Calculated properties

* Y<sub>4</sub>Ga<sub>2</sub>C (I4/mmm, tetragonal): r2SCAN Bader partial charge averaged over Y sites 1.59 e, Bader partial charge averaged over Ga sites -2.03 e, Bader partial charge averaged over C sites -2.28 e
* SrAl2H8 (C2/m): r2SCAN energy above the ground-state hull 41 meV per atom, cohesive energy 2.76 eV atom⁻¹, density ρ 1.90 g/cm^3